Relaxed structures from a DFT study of Cl substituting for Ir at the coincidence interface of IrAl(110) with O-terminated α-quartz SiO2(0001)

They can include metastable forms and reference structures, such as a clean host or a free molecule. Learned potentials proposed many of the starting structures, and made any amorphous part.

A periodic cell (Al63ClIr62O72Si30), relaxed in r2SCAN with the first 38 atoms held:
228
Lattice="0 8.4671 0 -14.9678 0 0 -0.5509 -0.9643 24.3807" pbc="T T T"
Al -13.237 5.798 0.03
Ir -11.654 3.869 0.143
Al -4.306 5.952 0.079
Ir -8.662 8.091 0.149
Ir -5.742 3.913 0.219
Ir -14.893 3.962 0.206
Ir -8.649 4.043 0.19
Ir -2.746 4.045 0.237
Ir -14.695 8.234 0.212
Ir -11.917 8.236 0.198
Ir -2.844 8.154 0.217
Ir -5.69 8.269 0.213
Si -12.215 1.579 21.498
Si -9.733 5.807 21.552
Si -14.733 5.739 21.717
Si -7.29 1.727 21.75
Si -2.18 1.705 21.793
Si -4.706 5.992 21.775
O -13.592 0.952 21.983
O -0.994 4.904 22.312
O -10.976 5.304 22.412
O -5.91 1.82 22.624
O -8.476 5.984 22.592
O -3.346 6.146 22.655
O -8.473 1.477 22.832
O -11.264 1.665 22.831
O -3.3 1.253 22.92
O -0.937 1.65 22.893
O -5.817 5.534 22.92
O -13.713 5.913 22.992
Al -14.182 0.908 23.604
Al -2.096 5.154 23.636
Al -4.886 0.878 23.799
Al -7.585 5.045 23.811
Al -10.874 5.057 24.145
Al -10.785 0.637 24.218
Al -1.925 0.715 24.338
Al -7.863 0.76 24.372
Al -13.238 3.757 2.091
Al -10.242 3.785 2.137
Al -10.268 8.007 2.078
Ir -14.768 1.704 2.202
Ir -11.745 1.662 2.184
Ir -8.778 1.659 2.15
Ir -5.778 1.683 2.213
Ir -2.781 1.673 2.19
Al -7.264 3.796 2.173
Al -4.266 3.775 2.194
Al -1.295 3.808 2.227
Ir -14.742 5.901 2.192
Ir -11.764 5.895 2.161
Ir -8.783 5.91 2.184
Ir -5.781 5.909 2.196
Ir -2.764 5.932 2.239
Al -13.277 8.032 2.218
Al -7.262 8.003 2.169
Al -4.274 8.036 2.225
Al -1.266 8.012 2.15
Al -10.283 1.668 4.233
Al -7.276 1.671 4.247
Al -10.265 5.906 4.245
Al -7.288 5.913 4.247
Al -13.254 1.677 4.251
Al -4.269 1.677 4.27
Al -1.285 1.678 4.256
Ir -14.745 3.783 4.308
Ir -11.767 3.789 4.275
Ir -8.771 3.77 4.278
Ir -5.777 3.792 4.3
Ir -2.781 3.796 4.311
Al -13.269 5.904 4.25
Al -4.275 5.918 4.263
Al -1.263 5.918 4.288
Ir -14.758 8.028 4.318
Ir -11.765 8 4.288
Ir -8.785 8.028 4.277
Ir -5.778 8.019 4.302
Ir -2.764 8.026 4.323
Ir -8.765 5.898 6.346
Ir -14.753 1.662 6.387
Ir -11.767 1.658 6.354
Ir -8.785 1.665 6.353
Ir -5.772 1.658 6.363
Ir -2.771 1.672 6.373
Al -13.272 3.787 6.43
Al -10.274 3.783 6.401
Al -7.259 3.788 6.408
Al -4.289 3.791 6.411
Al -1.265 3.788 6.428
Ir -14.749 5.904 6.408
Ir -11.782 5.888 6.375
Ir -5.778 5.911 6.367
Ir -2.772 5.905 6.38
Al -10.298 8.013 6.41
Al -7.279 8.019 6.404
Al -4.254 8.023 6.43
Al -13.266 8.013 6.467
Al -1.271 8.026 6.489
Ir -11.759 3.77 8.446
Ir -8.761 3.79 8.439
Ir -2.793 3.802 8.434
Al -10.247 5.901 8.434
Ir -8.777 8.027 8.428
Al -13.249 1.647 8.501
Al -10.299 1.658 8.516
Al -7.271 1.69 8.45
Al -4.256 1.67 8.509
Ir -14.774 3.785 8.498
Ir -5.746 3.794 8.465
Al -7.262 5.889 8.524
Al -4.273 5.927 8.495
Ir -11.748 8.013 8.502
Ir -5.795 8.02 8.464
Ir -2.791 8.045 8.501
Al -1.289 1.663 8.561
Al -13.308 5.914 8.628
Al -1.289 5.925 8.554
Ir -14.744 8.026 8.558
Ir -8.781 1.675 10.485
Ir -5.767 1.658 10.471
Ir -14.7 1.799 10.54
Ir -11.682 5.879 10.485
Ir -8.761 5.932 10.523
Al -7.318 -0.396 10.608
Ir -2.841 1.515 10.631
Ir -11.792 1.828 10.566
Al -10.248 3.833 10.625
Ir -5.767 5.877 10.55
Ir -2.831 6.123 10.579
Ir -14.851 5.95 10.682
Ir -4.125 3.83 10.898
Ir -1.454 3.831 10.874
Al -7.228 3.635 11.141
Al -13.325 3.872 11.115
Al -10.307 7.912 11.084
Al -1.119 -0.361 11.297
Al -4.509 7.929 11.322
Cl -13.226 0.745 12.142
Al -7.258 5.897 12.529
Al -12.963 6.064 12.547
Al -9.858 1.636 12.597
Al -4.573 1.828 12.597
Al -2.048 5.244 12.82
Al -1.128 2.284 12.872
O -10.392 -0.033 12.971
O -7.504 4.166 13.007
O -13.146 4.262 12.974
O -4.844 0.029 13.096
O -1.107 0.336 13.078
O -2.263 3.734 13.802
O -6.859 6.889 13.848
O -12.232 6.766 13.936
O -14.84 2.533 14.049
O -9.431 2.554 13.964
O -2.061 6.545 13.974
O -4.521 2.492 14.171
Si -5.827 -0.469 14.347
Si -8.386 3.703 14.342
Si -11.173 7.886 14.341
Si -13.777 3.657 14.394
Si -1.367 -0.562 14.459
Si -3.515 3.521 14.848
O -6.676 0.787 14.894
O -9.173 5.008 14.865
O -11.91 0.683 15.008
O -14.497 4.956 15.041
O -4.276 4.906 15.162
O -2.243 0.483 15.34
O -12.62 3.14 15.414
O -10.024 7.396 15.368
O -15.057 7.48 15.395
O -7.348 3.241 15.489
O -4.908 7.433 15.547
Si -6.913 1.816 16.115
Si -9.494 6.042 16.068
Si -12.079 1.799 16.156
O -2.829 2.946 16.188
Si -14.579 6.116 16.156
Si -4.505 6.056 16.274
Si -2.221 1.505 16.593
O -10.649 2.046 16.87
O -13.141 6.334 16.851
O -8.153 6.317 16.924
O -5.564 2.012 16.979
O -10.642 5.466 17.047
O -8.103 1.271 17.06
O -0.736 1.728 17.137
O -3.145 6.309 17.083
O -13.124 1.287 17.286
O -5.645 5.609 17.322
O -0.648 5.631 17.311
O -3.205 0.948 17.743
Si -9.499 1.457 17.846
Si -12.014 5.748 17.854
Si -7.096 5.747 18.002
Si -14.478 1.456 18.142
Si -2.031 5.806 18.122
Si -4.657 1.487 18.203
O -9.896 0.013 18.452
O -12.461 4.343 18.513
O -7.531 4.292 18.545
O -5.388 0.233 18.877
O -2.508 4.444 18.864
O -14.806 0.118 18.992
O -11.807 6.824 19.037
O -9.313 2.474 19.088
O -14.364 2.693 19.174
O -4.467 2.688 19.266
O -7.034 6.731 19.293
O -1.875 6.926 19.264
Si -10.807 -0.548 19.669
Si -8.44 3.659 19.723
Si -13.306 3.767 19.764
Si -3.505 3.783 19.946
Si -6.23 -0.536 19.995
Si -0.914 -0.501 20.023
O -11.604 0.684 20.308
O -9.398 4.772 20.354
O -14.101 4.987 20.447
O -4.474 4.88 20.638
O -7.238 0.474 20.729
O -1.894 0.631 20.65
O -9.938 7.246 20.842
O -12.372 3.065 20.869
O -7.487 3.088 20.908
O -2.62 3.074 21.107
O -5.182 7.368 21.105
O -15.15 7.218 21.238

A periodic cell (Al63ClIr62O72Si30), relaxed in r2SCAN with the first 38 atoms held:
228
Lattice="0 8.4671 0 -14.9678 0 0 -0.5509 -0.9643 24.3807" pbc="T T T"
Al -13.237 5.798 0.03
Ir -11.654 3.869 0.143
Al -4.306 5.952 0.079
Ir -8.662 8.091 0.149
Ir -5.742 3.913 0.219
Ir -14.893 3.962 0.206
Ir -8.649 4.043 0.19
Ir -2.746 4.045 0.237
Ir -14.695 8.234 0.212
Ir -11.917 8.236 0.198
Ir -2.844 8.154 0.217
Ir -5.69 8.269 0.213
Si -12.215 1.579 21.498
Si -9.733 5.807 21.552
Si -14.733 5.739 21.717
Si -7.29 1.727 21.75
Si -2.18 1.705 21.793
Si -4.706 5.992 21.775
O -13.592 0.952 21.983
O -0.994 4.904 22.312
O -10.976 5.304 22.412
O -5.91 1.82 22.624
O -8.476 5.984 22.592
O -3.346 6.146 22.655
O -8.473 1.477 22.832
O -11.264 1.665 22.831
O -3.3 1.253 22.92
O -0.937 1.65 22.893
O -5.817 5.534 22.92
O -13.713 5.913 22.992
Al -14.182 0.908 23.604
Al -2.096 5.154 23.636
Al -4.886 0.878 23.799
Al -7.585 5.045 23.811
Al -10.874 5.057 24.145
Al -10.785 0.637 24.218
Al -1.925 0.715 24.338
Al -7.863 0.76 24.372
Al -13.241 3.762 2.093
Al -10.246 3.789 2.141
Al -10.272 8.01 2.076
Al -1.273 8.014 2.143
Ir -14.773 1.709 2.196
Ir -11.75 1.669 2.186
Ir -8.786 1.661 2.153
Ir -5.791 1.686 2.212
Ir -2.794 1.675 2.183
Al -7.275 3.8 2.177
Al -4.277 3.778 2.194
Al -1.302 3.811 2.226
Ir -14.747 5.902 2.191
Ir -11.769 5.895 2.164
Ir -8.794 5.912 2.191
Ir -5.795 5.911 2.196
Ir -2.774 5.934 2.237
Al -13.279 8.036 2.213
Al -7.27 8.004 2.168
Al -4.287 8.037 2.221
Al -13.264 1.687 4.245
Al -10.293 1.677 4.235
Al -1.301 1.685 4.242
Al -7.289 1.676 4.25
Al -4.29 1.681 4.264
Ir -14.754 3.789 4.305
Ir -11.777 3.801 4.29
Ir -8.789 3.773 4.292
Ir -5.797 3.795 4.302
Ir -2.797 3.798 4.303
Al -13.274 5.909 4.259
Al -10.277 5.91 4.261
Al -7.313 5.914 4.261
Al -4.295 5.918 4.255
Al -1.269 5.919 4.284
Ir -14.771 8.038 4.299
Ir -11.772 8.005 4.28
Ir -8.796 8.033 4.282
Ir -5.798 8.021 4.301
Ir -2.783 8.029 4.309
Ir -14.778 1.673 6.374
Ir -11.781 1.662 6.354
Ir -8.802 1.677 6.368
Ir -5.792 1.66 6.363
Ir -2.794 1.678 6.363
Al -13.282 3.807 6.434
Al -10.306 3.804 6.432
Al -7.285 3.794 6.421
Al -4.313 3.79 6.407
Al -1.282 3.797 6.416
Ir -14.76 5.909 6.398
Ir -11.785 5.915 6.399
Ir -8.796 5.898 6.382
Ir -5.801 5.911 6.364
Ir -2.795 5.899 6.358
Al -13.289 8.016 6.424
Al -10.285 8.016 6.396
Al -7.305 8.019 6.416
Al -4.281 8.024 6.416
Al -1.313 8.024 6.438
Ir -2.81 3.818 8.427
Al -13.309 1.727 8.466
Al -10.319 1.682 8.498
Al -7.29 1.697 8.46
Al -4.268 1.673 8.504
Al -1.324 1.684 8.527
Ir -14.799 3.843 8.506
Ir -8.807 3.815 8.479
Ir -5.773 3.794 8.463
Ir -11.794 3.87 8.509
Al -7.281 5.897 8.53
Al -4.291 5.931 8.469
Al -1.316 5.945 8.536
Ir -14.784 8.022 8.469
Ir -11.803 8.042 8.479
Ir -8.81 8.026 8.453
Ir -5.811 8.017 8.458
Ir -2.816 8.026 8.468
Al -10.337 5.942 8.608
Al -13.262 5.918 8.757
Ir -14.789 1.574 10.493
Ir -5.763 1.615 10.468
Ir -11.895 1.749 10.48
Ir -8.793 1.682 10.498
Ir -5.742 5.846 10.533
Al -7.306 -0.386 10.623
Ir -2.856 1.416 10.619
Al -10.298 3.671 10.569
Ir -2.845 6.031 10.559
Ir -8.725 6.05 10.573
Ir -14.92 5.912 10.688
Ir -13.143 7.867 10.713
Ir -1.469 3.682 10.872
Ir -4.132 3.752 10.898
Al -10.513 8.03 10.971
Al -7.176 3.617 11.116
Al -13.589 3.685 11.097
Al -4.487 7.874 11.324
Al -1.16 -0.411 11.395
Cl -10.339 5.164 12.224
Al -7.082 5.864 12.544
Al -13.063 6.119 12.489
Al -4.54 1.783 12.592
Al -9.493 1.44 12.712
Al -1.97 5.187 12.787
Al -1.025 2.209 12.877
O -13.107 4.288 12.856
O -10.373 -0.083 12.961
O -7.459 4.157 13.012
O -4.814 -0.011 13.101
O -1.101 0.309 13.149
O -2.152 3.689 13.821
O -12.283 6.757 13.895
O -6.808 6.847 13.9
O -14.657 2.472 13.958
O -2.019 6.489 13.956
O -9.22 2.423 14.063
O -4.431 2.449 14.16
Si -13.658 3.65 14.317
Si -11.196 7.846 14.314
Si -5.77 -0.502 14.371
Si -8.26 3.666 14.386
Si -1.356 7.841 14.505
Si -3.431 3.481 14.841
O -6.622 0.756 14.913
O -11.901 0.652 14.993
O -14.422 4.908 14.996
O -9.105 4.906 14.961
O -4.208 4.859 15.162
O -12.487 3.151 15.33
O -10.043 7.308 15.322
O -2.235 0.388 15.412
O -15.03 7.416 15.41
O -7.172 3.248 15.502
O -4.836 7.399 15.554
Si -12.016 1.801 16.116
Si -6.825 1.801 16.131
Si -14.527 6.047 16.139
Si -9.458 6.01 16.085
O -2.776 2.894 16.192
Si -4.451 6.011 16.272
Si -2.177 1.459 16.622
O -10.582 2.022 16.824
O -13.092 6.286 16.829
O -8.115 6.349 16.921
O -5.469 1.957 16.981
O -8.036 1.293 17.073
O -0.673 1.693 17.105
O -10.585 5.454 17.096
O -3.092 6.264 17.082
O -13.068 1.343 17.265
O -0.598 5.545 17.288
O -5.611 5.588 17.311
O -3.126 0.944 17.818
Si -9.45 1.462 17.836
Si -11.973 5.744 17.867
Si -7.061 5.754 17.993
Si -14.424 1.469 18.13
Si -1.966 5.779 18.115
Si -4.592 1.474 18.239
O -9.857 0.026 18.456
O -12.418 4.35 18.541
O -7.515 4.306 18.543
O -5.334 0.232 18.914
O -2.458 4.443 18.892
O -14.74 0.144 19.009
O -11.797 6.856 19.018
O -9.301 2.492 19.07
O -14.347 2.716 19.15
O -1.789 6.938 19.215
O -4.444 2.704 19.272
O -6.995 6.736 19.283
Si -10.788 -0.531 19.664
Si -8.427 3.671 19.717
Si -13.294 3.777 19.77
Si -6.213 -0.53 20.006
Si -0.87 -0.482 20.016
Si -3.482 3.795 19.955
O -11.589 0.7 20.302
O -9.391 4.777 20.351
O -14.1 4.995 20.442
O -1.871 0.639 20.641
O -4.462 4.898 20.624
O -7.236 0.479 20.72
O -9.937 7.248 20.841
O -12.379 3.07 20.885
O -7.484 3.088 20.905
O -2.619 3.081 21.126
O -5.184 7.378 21.131
O -15.142 7.223 21.242

A periodic cell (Al63ClIr62O72Si30), relaxed in r2SCAN with the first 38 atoms held:
228
Lattice="0 8.4671 0 -14.9678 0 0 -0.5509 -0.9643 24.3807" pbc="T T T"
Al -13.237 5.798 0.03
Ir -11.654 3.869 0.143
Al -4.306 5.952 0.079
Ir -8.662 8.091 0.149
Ir -5.742 3.913 0.219
Ir -14.893 3.962 0.206
Ir -8.649 4.043 0.19
Ir -2.746 4.045 0.237
Ir -14.695 8.234 0.212
Ir -11.917 8.236 0.198
Ir -2.844 8.154 0.217
Ir -5.69 8.269 0.213
Si -12.215 1.579 21.498
Si -9.733 5.807 21.552
Si -14.733 5.739 21.717
Si -7.29 1.727 21.75
Si -2.18 1.705 21.793
Si -4.706 5.992 21.775
O -13.592 0.952 21.983
O -0.994 4.904 22.312
O -10.976 5.304 22.412
O -5.91 1.82 22.624
O -8.476 5.984 22.592
O -3.346 6.146 22.655
O -8.473 1.477 22.832
O -11.264 1.665 22.831
O -3.3 1.253 22.92
O -0.937 1.65 22.893
O -5.817 5.534 22.92
O -13.713 5.913 22.992
Al -14.182 0.908 23.604
Al -2.096 5.154 23.636
Al -4.886 0.878 23.799
Al -7.585 5.045 23.811
Al -10.874 5.057 24.145
Al -10.785 0.637 24.218
Al -1.925 0.715 24.338
Al -7.863 0.76 24.372
Al -13.24 3.77 2.092
Al -10.242 3.797 2.139
Al -10.27 8.019 2.079
Al -1.273 8.026 2.143
Ir -14.773 1.721 2.194
Ir -11.746 1.677 2.183
Ir -8.783 1.667 2.157
Ir -5.79 1.693 2.212
Ir -2.794 1.684 2.182
Al -7.271 3.808 2.177
Al -4.277 3.787 2.196
Al -1.305 3.822 2.225
Ir -14.748 5.912 2.181
Ir -11.765 5.905 2.158
Ir -8.787 5.921 2.186
Ir -5.795 5.919 2.196
Ir -2.781 5.944 2.234
Al -13.278 8.048 2.214
Al -7.27 8.014 2.172
Al -4.289 8.048 2.223
Al -13.262 1.699 4.245
Al -10.29 1.685 4.241
Al -1.3 1.701 4.242
Al -13.27 5.926 4.239
Al -7.289 1.686 4.254
Al -4.29 1.697 4.263
Ir -14.757 3.806 4.3
Ir -11.771 3.809 4.277
Ir -8.78 3.791 4.287
Ir -5.795 3.808 4.305
Ir -2.8 3.816 4.306
Al -10.264 5.923 4.251
Al -7.302 5.927 4.267
Al -4.306 5.933 4.266
Al -1.281 5.938 4.26
Ir -11.766 8.024 4.283
Ir -8.793 8.037 4.29
Ir -5.799 8.035 4.305
Ir -2.786 8.046 4.308
Ir -14.772 8.055 4.294
Ir -14.779 1.69 6.373
Ir -11.78 1.683 6.363
Ir -8.794 1.686 6.367
Ir -5.791 1.68 6.362
Ir -2.799 1.702 6.36
Al -13.288 3.813 6.414
Al -10.279 3.806 6.411
Al -7.268 3.813 6.433
Al -4.311 3.816 6.425
Al -1.298 3.813 6.425
Ir -14.777 5.941 6.359
Ir -11.775 5.925 6.365
Ir -8.783 5.907 6.387
Ir -5.803 5.933 6.385
Ir -2.792 5.93 6.357
Al -13.281 8.045 6.423
Al -10.29 8.033 6.425
Al -7.308 8.029 6.437
Al -4.279 8.047 6.423
Al -1.311 8.059 6.446
Ir -11.762 3.828 8.433
Al -13.286 1.733 8.482
Al -10.343 1.672 8.515
Al -7.26 1.7 8.463
Al -4.275 1.705 8.502
Al -1.337 1.714 8.519
Ir -14.811 3.841 8.471
Ir -8.778 3.815 8.498
Ir -5.78 3.831 8.482
Ir -2.816 3.833 8.456
Al -13.329 5.913 8.47
Al -4.25 5.949 8.465
Al -1.322 5.955 8.496
Ir -11.798 8.038 8.496
Ir -8.806 8.006 8.502
Ir -5.801 8.039 8.457
Ir -14.762 8.064 8.504
Ir -2.803 8.079 8.486
Al -10.233 5.934 8.562
Al -7.375 5.903 8.691
Ir -11.897 5.876 10.447
Ir -8.804 1.639 10.464
Ir -5.731 1.68 10.483
Ir -14.807 1.767 10.492
Al -10.286 3.748 10.545
Ir -14.82 5.922 10.52
Ir -5.683 5.975 10.472
Ir -2.758 6.149 10.55
Al -7.22 -0.411 10.611
Ir -2.86 1.602 10.621
Ir -11.876 1.834 10.575
Ir -13.43 -0.354 10.916
Ir -1.438 3.843 10.939
Al -10.771 -0.37 11.01
Al -7.198 3.65 10.954
Al -13.444 3.79 11.224
Ir -4.14 3.918 11.181
Al -1.164 -0.337 11.339
Al -4.4 7.993 11.27
Cl -10.009 5.363 12.076
Al -10.031 1.659 12.543
Al -13.067 6.153 12.592
Al -4.542 1.841 12.651
Al -5.953 5.243 12.751
O -10.434 -0.076 12.898
Al -1.114 2.235 12.903
O -7.356 4.085 12.881
Al -2.294 5.111 12.864
O -13.242 4.35 13.012
O -4.73 0.015 13.079
O -1.17 0.29 13.123
O -9.382 2.549 13.842
O -2.23 3.6 13.908
O -6.325 6.509 13.853
O -14.737 2.432 13.993
O -2.112 6.468 13.959
O -12.245 6.743 13.979
Si -8.272 3.635 14.223
O -4.505 2.363 14.291
Si -11.144 7.842 14.313
Si -5.612 7.855 14.343
Si -13.771 3.618 14.415
Si -1.403 7.815 14.479
O -6.649 0.501 14.894
Si -3.492 3.4 14.943
O -8.991 4.902 14.909
O -11.824 0.666 14.988
O -14.552 4.815 15.163
O -4.255 4.818 15.182
O -7.204 3.052 15.287
O -9.95 7.307 15.265
O -2.222 0.4 15.407
O -12.56 3.115 15.375
O -15.071 7.362 15.372
O -4.664 7.428 15.582
Si -6.853 1.657 16.021
Si -9.407 5.987 16.027
Si -12.027 1.781 16.134
Si -14.542 6.052 16.191
O -2.82 2.87 16.3
Si -4.407 6.008 16.293
Si -2.193 1.418 16.658
O -13.069 6.303 16.795
O -5.525 1.884 16.918
O -10.608 2.045 16.855
O -8.097 6.338 16.911
O -8.078 1.244 16.99
O -10.573 5.446 17.013
O -3.026 6.166 17.075
O -0.696 1.663 17.152
O -13.081 1.266 17.257
O -5.587 5.639 17.325
O -0.525 5.63 17.438
O -3.175 0.869 17.812
Si -9.446 1.459 17.817
Si -11.945 5.743 17.82
Si -7.048 5.768 17.996
Si -14.419 1.439 18.143
Si -4.631 1.467 18.194
Si -1.941 5.778 18.184
O -9.846 0.033 18.46
O -7.483 4.314 18.542
O -12.403 4.362 18.523
O -5.38 0.272 18.937
O -14.738 0.117 19.024
O -9.25 2.489 19.043
O -2.412 4.438 18.954
O -11.761 6.846 18.98
O -14.311 2.704 19.137
O -4.445 2.74 19.174
O -7.006 6.743 19.29
O -1.86 6.963 19.265
Si -10.782 -0.532 19.656
Si -8.403 3.675 19.71
Si -13.275 3.784 19.757
Si -3.501 3.789 19.947
Si -6.229 -0.527 20.02
Si -0.882 -0.484 20.03
O -11.597 0.686 20.303
O -9.376 4.771 20.354
O -14.093 4.989 20.445
O -1.86 0.66 20.635
O -4.479 4.895 20.619
O -7.26 0.461 20.747
O -9.939 7.244 20.839
O -12.364 3.069 20.874
O -7.465 3.086 20.9
O -2.674 3.064 21.135
O -5.183 7.378 21.129
O -15.149 7.221 21.251

A periodic cell (Al63Ir63O72Si30), relaxed in r2SCAN with the first 38 atoms held:
228
Lattice="0 8.4671 0 -14.9678 0 0 -0.5509 -0.9643 24.3807" pbc="T T T"
Al -13.237 5.798 0.03
Ir -11.654 3.869 0.143
Al -4.306 5.952 0.079
Ir -8.662 8.091 0.149
Ir -5.742 3.913 0.219
Ir -14.893 3.962 0.206
Ir -8.649 4.043 0.19
Ir -2.746 4.045 0.237
Ir -14.695 8.234 0.212
Ir -11.917 8.236 0.198
Ir -2.844 8.154 0.217
Ir -5.69 8.269 0.213
Si -12.215 1.579 21.498
Si -9.733 5.807 21.552
Si -14.733 5.739 21.717
Si -7.29 1.727 21.75
Si -2.18 1.705 21.793
Si -4.706 5.992 21.775
O -13.592 0.952 21.983
O -0.994 4.904 22.312
O -10.976 5.304 22.412
O -5.91 1.82 22.624
O -8.476 5.984 22.592
O -3.346 6.146 22.655
O -8.473 1.477 22.832
O -11.264 1.665 22.831
O -3.3 1.253 22.92
O -0.937 1.65 22.893
O -5.817 5.534 22.92
O -13.713 5.913 22.992
Al -14.182 0.908 23.604
Al -2.096 5.154 23.636
Al -4.886 0.878 23.799
Al -7.585 5.045 23.811
Al -10.874 5.057 24.145
Al -10.785 0.637 24.218
Al -1.925 0.715 24.338
Al -7.863 0.76 24.372
Al -13.244 3.771 2.091
Al -10.245 3.798 2.136
Al -10.272 8.022 2.075
Al -1.273 8.028 2.147
Ir -14.776 1.721 2.199
Ir -11.75 1.678 2.181
Ir -8.782 1.67 2.152
Ir -5.785 1.695 2.213
Ir -2.791 1.685 2.188
Al -7.267 3.809 2.174
Al -4.273 3.788 2.196
Al -1.305 3.822 2.227
Ir -14.752 5.913 2.184
Ir -11.769 5.908 2.154
Ir -8.785 5.922 2.182
Ir -5.788 5.921 2.195
Ir -2.776 5.945 2.237
Al -13.282 8.049 2.214
Al -7.266 8.017 2.169
Al -4.283 8.05 2.223
Al -13.266 1.701 4.247
Al -10.293 1.69 4.234
Al -13.28 5.927 4.237
Al -10.272 5.928 4.232
Al -7.295 5.933 4.249
Al -7.284 1.691 4.251
Al -4.284 1.699 4.271
Al -1.3 1.701 4.255
Ir -14.762 3.807 4.308
Ir -11.777 3.814 4.271
Ir -8.78 3.791 4.279
Ir -5.788 3.814 4.304
Ir -2.796 3.817 4.314
Al -4.29 5.937 4.263
Al -1.281 5.94 4.275
Ir -11.772 8.026 4.277
Ir -8.791 8.049 4.278
Ir -5.79 8.039 4.304
Ir -2.782 8.048 4.319
Ir -14.774 8.055 4.303
Ir -8.783 5.919 6.348
Ir -14.779 1.691 6.388
Ir -11.783 1.69 6.351
Ir -8.795 1.695 6.361
Ir -5.785 1.685 6.366
Ir -2.796 1.704 6.377
Al -13.294 3.814 6.417
Al -10.29 3.808 6.393
Al -7.263 3.812 6.417
Al -4.302 3.818 6.43
Al -1.296 3.817 6.441
Ir -14.776 5.942 6.38
Ir -11.784 5.926 6.353
Ir -5.792 5.941 6.372
Ir -2.794 5.933 6.379
Al -13.281 8.049 6.431
Al -10.299 8.046 6.399
Al -7.295 8.049 6.415
Al -4.275 8.054 6.439
Al -1.31 8.059 6.466
Ir -11.77 3.817 8.425
Ir -8.781 3.806 8.443
Ir -8.803 8.064 8.443
Al -13.275 1.733 8.497
Al -10.327 1.695 8.512
Al -7.275 1.718 8.465
Al -4.284 1.71 8.531
Al -1.326 1.713 8.548
Ir -14.803 3.837 8.494
Ir -5.774 3.832 8.474
Ir -2.814 3.835 8.47
Al -13.317 5.92 8.506
Al -10.259 5.944 8.452
Al -7.304 5.925 8.5
Al -4.276 5.953 8.505
Al -1.32 5.957 8.54
Ir -14.753 8.061 8.522
Ir -11.791 8.055 8.485
Ir -5.814 8.061 8.472
Ir -2.809 8.081 8.505
Ir -11.776 5.849 10.433
Ir -14.766 1.741 10.515
Ir -8.807 1.693 10.476
Ir -5.796 1.722 10.5
Ir -8.824 5.962 10.47
Ir -5.793 5.974 10.486
Ir -2.874 1.592 10.633
Ir -11.788 1.761 10.574
Al -10.294 3.84 10.616
Ir -14.803 5.908 10.559
Ir -2.809 6.151 10.57
Al -7.316 -0.393 10.67
Ir -13.319 -0.405 10.881
Ir -1.439 3.828 10.93
Al -7.34 3.75 11.012
Al -10.515 7.942 11.102
Al -13.334 3.769 11.174
Ir -4.168 3.915 11.169
Al -4.467 8.006 11.247
Al -1.118 -0.354 11.328
Al -10.08 1.685 12.556
Al -4.553 1.853 12.648
Al -12.86 6.079 12.581
Al -5.923 5.216 12.792
Al -1.096 2.232 12.896
O -7.352 4.094 12.944
Al -2.248 5.12 12.858
O -10.373 -0.046 12.98
O -13.172 4.304 12.99
O -4.755 0.03 13.068
O -1.133 0.284 13.108
O -9.451 2.634 13.824
O -2.226 3.609 13.897
O -6.304 6.509 13.863
O -14.729 2.44 13.993
O -2.088 6.472 13.96
O -12.128 6.689 14.006
Si -8.313 3.674 14.248
O -4.516 2.385 14.286
Si -5.615 7.868 14.347
Si -13.746 3.617 14.399
Si -11.104 7.854 14.366
Si -1.379 7.822 14.472
O -6.654 0.516 14.896
Si -3.49 3.415 14.931
O -9.025 4.972 14.882
O -11.87 0.649 15.007
O -14.515 4.843 15.114
O -4.254 4.835 15.168
O -7.286 3.056 15.335
O -2.207 0.419 15.382
O -12.556 3.114 15.387
O -15.059 7.377 15.385
O -9.928 7.378 15.368
O -4.66 7.449 15.588
Si -6.872 1.659 16.035
Si -12.032 1.778 16.146
Si -9.402 6.014 16.057
Si -14.528 6.051 16.177
O -2.818 2.881 16.288
Si -4.397 6.023 16.287
Si -2.19 1.428 16.642
O -10.597 2.026 16.844
O -13.061 6.3 16.799
O -5.534 1.901 16.915
O -8.075 6.322 16.926
O -8.069 1.212 17.02
O -10.562 5.446 17.035
O -3.01 6.174 17.059
O -0.696 1.667 17.15
O -13.077 1.284 17.285
O -5.566 5.639 17.33
O -0.519 5.601 17.411
O -3.179 0.874 17.789
Si -9.447 1.447 17.824
Si -11.943 5.739 17.829
Si -7.025 5.757 18.008
Si -14.426 1.45 18.152
Si -4.632 1.471 18.183
Si -1.928 5.772 18.167
O -9.852 0.026 18.471
O -12.405 4.354 18.523
O -7.463 4.304 18.552
O -5.375 0.271 18.927
O -2.413 4.44 18.943
O -14.738 0.127 19.033
O -9.255 2.493 19.039
O -11.768 6.839 18.995
O -14.33 2.715 19.147
O -4.44 2.738 19.172
O -1.838 6.957 19.247
O -6.988 6.734 19.301
Si -10.789 -0.537 19.665
Si -8.403 3.675 19.71
Si -13.279 3.785 19.759
Si -3.497 3.79 19.942
Si -6.218 -0.524 20.019
Si -0.881 -0.484 20.03
O -11.601 0.686 20.303
O -9.374 4.777 20.348
O -14.089 4.997 20.444
O -1.869 0.652 20.638
O -4.474 4.895 20.619
O -7.252 0.464 20.743
O -9.942 7.247 20.848
O -12.367 3.068 20.875
O -7.472 3.086 20.905
O -2.668 3.064 21.129
O -5.172 7.383 21.131
O -15.154 7.222 21.255
